{"formula": "gas-phase reaction Si(CH3)3(OC(CF3)(CHC(CF3)(O))) → Si(CH3)3(OH) + CF3CCC(CF3)O", "xc": "CCSD(T)//PBE0-D3(BJ)", "remark": "the same calculation in ωB97M-V missed its lab check on main-group barriers", "ΔH‡(298 K), single step [kJ mol⁻¹]": 309.5}
{"formula": "gas-phase reaction W(NEtMe)6 + NH3 → W(NH2)(NEtMe)5 + HNEtMe", "xc": "ωB97M(2)//PBE0-D3(BJ)", "remark": "not checked against measurements; the barrier from the reactants' complex may be much higher", "one-step activation enthalpy at 298 K relative to the separated reactants [kJ mol⁻¹]": 260.8}